| formula | space group | system | method | remark | isotropic ²⁷Al hyperfine coupling a [MHz] | axial ²⁷Al hyperfine coupling b (A∥ = a + 2b) [MHz] |
|---|---|---|---|---|---|---|
| α-Al2O3 | R-3c | C on O's site next to Zr on Al's site, charge 0, spin 1/2, about C1 symmetry, nucleus: Al with 5 O at 1.87 to 2.05 Å and 1 C at 1.92 Å, 1.92 Å from the atom with the most spin | HSE06 | the isotropic part lacks core polarization | -35.3 | 0.54 |
| wurtzite aluminum nitride | - | Ta_Al center, charge -1, spin 3/2, about Cs symmetry, nucleus: Al with 4 N at 1.86 to 1.95 Å, 2.93 Å from the atom with the most spin, mean of 2 alike | PBEsol on HSE06 geometries | sensitive to the k-mesh; the isotropic part lacks core polarization | 6.14 | 2.36 |